4-layer stack of H-MoTe2 in AbA BcB CaC AbA stacking, planes listed from the bottom, A/B/C for anions, vertical displacement field given as D/ε0, positive values point upward, coordinates frozen, lower vacuum potential subtracted from upper, not counting the external field's own drop | DFT (LDA) (remark: not checked against measurements) | potential step at an applied field of 2 V/nm 4858.0 mV
a parallel bilayer of MoSe2 on WSe2 in AbA BcB stacking, sites lettered from the bottom, anions in capitals, strained to a common lattice, in an applied vertical field D/ε0, positive upward, atoms held fixed, steps are vacuum above minus below, without the applied field's own drop | DFT (LDA) (remark: not checked against measurements) | potential step at an applied field of 2 V/nm 2134.5 mV